DFT results

otherwise H-covered Ge(001)-2×1, reaction SiCl3* + H* → SiCl2* + HCl(g) (elimination from an adsorbed fragment; the group's Cl leaves with the other site's H, and its Si atom bonds to that site) at neighbouring atoms of two dimers in one row (Ge-SiCl3 and Ge-H), 2.56 nm² cell by HSE06-D3(BJ)//r²SCAN+rVV10 (remark: not checked against measurements) -> reaction energy including product desorption 1.92 eV, reaction energy to the adsorbed products, before desorption 1.59 eV, energy needed to release the adsorbed product into the gas phase 0.33 eV
the reaction Ni(tmeda)Cl2* + AlCl3* → Ni(tmeda)Cl* + AlCl4* on Al-terminated Ni2Al3(10-11), tmeda: tetramethylethylenediamine by RPBE//rev-vdW-DF2 (remark: the path may rise further; a much lower path may exist; only an estimate, as no saddle converged) -> E_act vs. separately adsorbed reactants 1.84 eV
(CH₃)₂NNH₂ adsorbed on the Mo(110) surface precovered with 2.9 × 10^14 (CH₃)₃CN/cm², 1.75 nm² cell by r²SCAN+rVV10//rev-vdW-DF2 (remark: the same calculation in rev-vdW-DF2 missed its lab check on clean surfaces; the clean surface's cell may differ in width) -> adsorption energy penalty vs. the clean surface (positive = weaker binding) 1.34 eV
HF + SiH₂(OH)(GeH₃) → SiH₂F(GeH₃) + H₂O (in water), undissociated molecules at 1 mol/L in pure water, no explicit solvent by ωB97M-V/SMD//B3LYP-D4 (remark: checked against only a few measurements; the continuum hydrates HF too weakly) -> reaction Gibbs energy ΔrG at 25 °C -31.9 kJ/mol, reaction electronic energy -41.3 kJ/mol
decomposition of SiH₃CH₃* to CH₃* + SiH₃* on Cl-covered Ni/Si-terminated NiSi(111) at 6.9 Cl/nm², 1.16 nm² cell by optB88-vdW//rev-vdW-DF2 (remark: the same calculation in rev-vdW-DF2 missed its lab check on clean surfaces' barriers; the barrier may be too high, as the path starts above the reactants' lowest state; the saddle has no imaginary mode on a rigid slab; the layer rearranges into a higher form than its reference, and a lower one may exist; the clean surface was searched harder than the layer; it binds differently on the clean surface) -> ΔETS relative to the clean surface (gas-phase reference for both) 0.69 eV
cadmium(II) telluride (CdTe), Sn at the Cd position, with the pure elements as reservoirs by HSE06 hybrid DFT (remark: not checked against measurements) -> defect formation enthalpy with the Fermi energy at midgap 1.53 eV, preferred defect charge q with the electron chemical potential at mid-gap 1 e, formation energy at the VBM for charge state +2 0.08 eV, formation energy at the VBM for charge state +1 0.74 eV, formation energy at the VBM for charge state 0 1.72 eV
2H-WSe2 (P63/mmc) with F on 6.25% of the Se sites (2.0×10²¹ cm⁻³), bulk layered crystal, periodic array of neutral dopants, at the undoped r2SCAN+rVV10 lattice, site symmetry m, no spin-orbit coupling by LAK on r²SCAN+rVV10 geometries (remark: not checked against measurements; another form is close in energy, and other methods may prefer it) -> undoped-host energy of the conduction valley 0.25 of the way from K toward H, measured from the CBM 0.263 eV, change on doping in the energy of the conduction valley at 0.25 of the way from K to H relative to the band edge 0.005 eV, energy of the K valence-band valley below the valence-band maximum in the undoped host 0.222 eV, doping-induced change in the depth of the K valence valley below the VBM -0.005 eV
amorphous phase of In-Ga-Zn-O with 5:1:6 cation stoichiometry, O atom (bonded to 1 Ga and 2 Zn at 1.84 to 2.03 Å), defect-free, quenched sample 7 by LAK on r²SCAN geometries (remark: such values missed their lab check; a learned potential made the glass) -> ¹⁷O quadrupolar coupling constant C_Q 2.27 MHz
aqueous half-reaction [TiOCl₂(H₂O)₃] + H⁺ + e⁻ ⇌ [TiCl₂(OH)(H₂O)₃] by r²SCAN-D4/SMD//B3LYP-D4 with no outer waters (remark: the same calculation in ωB97M-V/SMD missed its lab check; the method's mean absolute error on like measurements is 0.26 V; a structure keeps a stray imaginary mode) -> standard reduction potential vs. SHE -0.33 V
amorphous In-Ga-Zn oxide (In:Ga:Zn = 1:4:1), O atom (bonded to 1 In and 2 Ga; 2.80 Å from the defect) at an O vacancy holding two H (charge 0; as two H on metals; the missing O was bonded to 1 In, 1 Ga and 1 Zn; nearest metals Ga at 1.7 Å, Zn at 2.1 Å, In at 2.3 Å, Ga at 3.3 Å and Ga at 3.7 Å) by r2SCAN meta-GGA (remark: such values missed their lab check; a learned potential made the glass) -> ¹⁷O quadrupolar coupling constant C_Q 4.85 MHz, ηQ 0.51
gallium monoarsenide (GaAs), O at the As position neighboring N at the As position, charge +1, Cs symmetry, local vibrational mode: the 4th highest of 6, shared by the defect's N and O by r2SCAN meta-GGA -> fraction of the mode's kinetic energy localized on the defect's N atom 0.56, fraction of the mode's kinetic energy localized on the defect's O atom 0.39, angular deviation from ⟨111⟩ of the motion of the nitrogen atom in the defect 2 degrees
unsupported (0001) nanosheet of 6 cation layers taken from the wurtzite polymorph of ZnO (P6_3mc), 2×2 cell, with 1 × (NH2⁻ added on the positive face and H⁺ added on the negative face) per 36 Å² cell by PBEsol on r²SCAN+rVV10 geometries (remark: not checked against measurements; unsure, as the film's gap is nearly or fully closed in r2SCAN+rVV10; includes the effect of the field from its faces' net charge) -> slab energy in excess of the bulk crystal and free NH₃ at 0 K, divided by the total area of both surfaces 0.968 J/m², energy above the bulk hexagonal wurtzite phase (P63mc) plus free NH₃ at 0 K 182.0 meV per cation
amorphous phase of In-Ga-Zn-O with 4:1:1 cation stoichiometry, O atom (neighbours In at 2.04 Å (which has 6 O), In at 2.07 Å (5 O), In at 2.18 Å (6 O)), defect-free, quenched sample 6 by HSE06 ΔSCF on r²SCAN geometries (remark: not checked against measurements; a learned potential made the glass) -> O 1s BE shift vs. mean O BE of the defect-free film -0.31 eV
Al₂O₃(11̄02) (α phase, hydroxylated, terminal OH: 4.1 nm⁻², bridging OH: 4.1 nm⁻²), C atom (bonded to 3 H and O) of intact adsorbed MeOH, coverage 0.82 per nm² by PBEsol ΔSCF on r²SCAN+rVV10 geometries -> C 1s BE (vs. E_vac of the adsorbate-free surface, one-point calibration to experiment) 291.80 eV
nitrogen substituting for oxygen in amorphous indium gallium oxide with In:Ga = 1:5, at an O site originally bonded to Ga at 1.84 Å, Ga at 1.91 Å, Ga at 1.95 Å by HSE06 hybrid DFT (remark: a learned potential made the glass; not checked against measurements, and a related check on crystals missed; the RPA puts such levels lower in energy; one site in one model) -> charge-state transition level (1−/1+) under the CBM 1.33 eV
GeSe₂ (amorphous), reaction Ge-Se + NH3 → Ge-NH2 + H-Se of one molecule with one Ge-Se bond, at one 2.4 Å bond picked as typical, with the attacked Ge bonded to 4 Se, and the leaving Se to 2 Ge at an angle of 101° to the bond, before the molecule comes by r²SCAN+rVV10 (remark: a learned potential made the glass) -> partial charge of the attacked germanium from Bader analysis 0.99 e, Bader charge on the leaving Se atom -0.55 e
Al(N(CH3)2)2(hfac) adsorbed on Al/Cu-terminated η2-CuAl(001) (axes b < c < a), hfac: hexafluoroacetylacetonate by RPBE//rev-vdW-DF2 (remark: the same calculation in rev-vdW-DF2 missed its lab check on binding energies) -> harmonic-oscillator adsorption free energy at 10 Pa, 200 °C 0.56 eV, harmonic-oscillator adsorption free energy at 10 Pa, 300 °C 0.92 eV, harmonic-oscillator adsorption free energy at 10 Pa, 400 °C 1.27 eV
single interstitial Pt atom in a-Al₂O₃, charge +1, mean over cells' lowest sites by r2SCAN meta-GGA (remark: this method missed its lab check; a learned potential made the glass) -> d_min(Pt–X), X = any neighbouring atom 2.04 angstrom
amorphous In-Ga oxide (In:Ga = 1:2), 108 O atoms, defect-free, quenched sample 7 by r²SCAN with semicore states (remark: such values missed their lab check; a learned potential made the glass) -> average magnitude of the ¹⁷O quadrupole coupling constant C_Q over all O atoms 4.54 MHz, magnitude of the ¹⁷O quadrupole coupling constant C_Q averaged over the 82 atoms with 3 metal nearest neighbors 5.00 MHz, magnitude of the ¹⁷O quadrupole coupling constant C_Q averaged over the 24 atoms with 4 metal nearest neighbors 2.86 MHz
amorphous phase of In-Ga-Zn-O with 2:3:1 cation stoichiometry, In atom (with a share of the trapped electrons; neighbours O at 2.08, 2.22, 2.25 and 2.56 Å; nearest metal Ga at 2.68 Å; 5.34 Å from the defect) at interstitial H (charge -1; as a hydroxyl; nearest metals Ga at 2.6 Å, Ga at 2.6 Å, Ga at 2.8 Å, Ga at 3.4 Å and Zn at 3.4 Å) by LAK on r²SCAN geometries (remark: such values missed their lab check, which had only other elements; a learned potential made the glass; it may ionize in a larger cell; metals trap two of the electrons, and in HSE06 such forms are almost never as stable as charge +1) -> ¹¹⁵In C_Q -336 MHz, ηQ 0.57
freestanding corundum-type Ga₂O₃ (α phase, R3̄c) nanosheet with (101̄0) faces and a thickness of 10 cation layers, indexed on a 5.0 × 5.0 × 13.4 Å cell, with 7 H2O taken up on each face per 67 Å² cell by r²SCAN+rVV10 (remark: not checked against measurements; some molecules are loosely bound and turn easily; sensitive to the arrangement of H) -> mean cation–O bond length for 3-coordinate O on the lower-vacuum-level side 1.95 angstrom, average Bader charge of O bonded to 3 cations at the surface with the lower vacuum level -1.31 e, average bond length of 1-fold cation-coordinated OH at the termination with the lower vacuum level 1.91 angstrom, mean q_Bader of OH bound to 1 cation (face with lower E_vac) -0.66 e, average bond length d of OH with 2 cation neighbors on the lower-vacuum-level side 1.97 angstrom, average partial charge (Bader) on OH attached to 2 cations on the face where the vacuum level is lower -0.67 e
disilicon dinitride oxide (Si₂N₂O) (space group Cmc2₁), Cr at the Si position, charge -1, spin 3/2, about C1 symmetry, nucleus: Si with 1 O at 1.63 Å and 3 N at 1.68 to 1.73 Å, 3.08 Å from the atom with the most spin by DD-PBE0 on HSE06 geometries -> Voronoi atomic spin population ρ 0.006 electrons
loss of N(CH₃)₂ from adsorbed Al(N(CH₃)₂)F, giving AlF* + N(CH₃)₂* on Al-terminated D023-ZrAl₃(110) by rev-vdW-DF2 (remark: this method missed its lab check) -> forward barrier Ea,fwd, referenced to the adsorbed reactant 0.88 eV
BBr₂* → BBr* + Br* on W(110) by harmonic transition-state theory on r²SCAN+rVV10//rev-vdW-DF2 (remark: the same calculation in rev-vdW-DF2 missed its lab check on barriers) -> lg(k_fwd/s⁻¹) at 200 °C 12.3, lg(k_fwd/s⁻¹) at 300 °C 12.3, lg(k_fwd/s⁻¹) at 400 °C 12.3, log10 of the site-normalized backward rate constant in s⁻¹ at unit coverages, 300 °C 1.2
Al(C2H5)2Cp adsorbed on Al/Ru-terminated RuAl(110) by rev-vdW-DF2 (remark: this method missed its lab check on binding energies; an adsorbate's ring lies on the surface, and has nearly left its metal) -> harmonic-oscillator adsorption free energy at 10 Pa, 200 °C -1.65 eV, harmonic-oscillator adsorption free energy at 10 Pa, 300 °C -1.30 eV, harmonic-oscillator adsorption free energy at 10 Pa, 400 °C -0.96 eV
reaction of AlF₃ with CH₃SH to form Al(CH₃S)F₂ and HF in the gas phase by PW6B95-D3(BJ)//ωB97X-D3(BJ) -> enthalpy change of the reaction at 298 K 70.5 kJ/mol
WCl/WSi₂(112) adsorption system (tetragonal phase, Si-terminated, 12.1 Si/nm² preadsorbed), 1.24 nm² cell by rev-vdW-DF2 (remark: this method missed its lab check on clean surfaces) -> formation energy (reference species: W(s), HCl(g), H₂(g)) -0.85 eV, adsorption energy penalty vs. the clean surface (positive = weaker binding) 0.20 eV
cubic Y2O3 (space group Ia-3), Sb on Y's site, on the Y site with 6 O neighbours at a mean 2.28 Å, net spin 0 μB at charge -2 and 1 μB at charge -3 by r2SCAN meta-GGA (remark: it has rearranged away from the named sites; one charge is never the lowest (negative U); one vibration describes it poorly; one charge would lose its carrier to a band; such values missed their lab check) -> Huang–Rhys factor on the q = -2 potential energy surface, starting from the q = -3 structure 93, ħω_eff, charge state q = -2, along the -2/-3 configuration coordinate 18 meV, ħω_eff, charge state q = -3, along the -2/-3 configuration coordinate 17 meV
c-boron nitride, B vacancy neighboring C at the N position, charge 0, spin 1, about C3v symmetry, nucleus: B with 4 N at 1.53 to 1.58 Å, 1.53 Å from the atom with the most spin, mean of 3 alike by DD-PBE0 on HSE06 geometries -> ¹¹B Fermi contact term A_iso -8.01 MHz, axial part b of the boron-11 hyperfine tensor (where A∥ = a + 2b) 1.18 MHz, Voronoi atomic spin population ρ -0.006 electrons
a-In₂O₃, In atom (bonded to 6 O; 3.41 Å from the defect) at an O vacancy holding one H (charge +1; as H on metal; the missing O was bonded to 4 In; nearest metals In at 2.0 Å, In at 2.4 Å, In at 2.5 Å, In at 2.6 Å and In at 3.4 Å) by LAK on r²SCAN geometries (remark: such values missed their lab check, which had only other elements; a learned potential made the glass) -> ¹¹⁵In C_Q 126 MHz
zircon-type hafnium(IV) silicate, diffusion of O-site S via O vacancies, path: the lowest for long-range travel, charge 0 by r2SCAN meta-GGA (remark: a rival form or path lies close; not checked against measurements) -> energy barrier to migration with the cell volume changed hydrostatically by -1.5% 4.079 eV, energy barrier to migration with the cell volume changed hydrostatically by +1.5% 3.910 eV, migration energy at -2% biaxial strain in the (001) plane 4.230 eV, migration energy at +2% biaxial strain in the (001) plane 3.578 eV, lowest migration barrier over all orientations with uniaxial stress along [100] giving -1% strain 3.980 eV, lowest migration barrier over all orientations with uniaxial stress along [100] giving +1% strain 3.828 eV
a-InZnO (In:Zn = 1:2), H atom (neighbours Zn at 1.64 Å (which has 3 O), Zn at 1.73 Å (3 O); nearest O at 2.58 and 2.68 Å) at an O vacancy with one H 3.9 Å away (charge 0; as H on metal; the missing O was bonded to 1 In and 3 Zn; the metals nearest to the vacant site are In at 1.9 Å, Zn at 1.9 Å, In at 2.4 Å, In at 2.6 Å and Zn at 3.2 Å) by r2SCAN meta-GGA (remark: not checked against measurements; a learned potential made the glass; it may ionize in a larger cell; this form is never the stable one in HSE06) -> isotropic part of the ¹H hyperfine tensor 10.6 MHz, ¹H A-tensor principal value (smallest by absolute value) 9.7 MHz, principal ¹H hyperfine coupling constant of intermediate magnitude 9.9 MHz, ¹H HFCC (largest-magnitude principal component) 12.4 MHz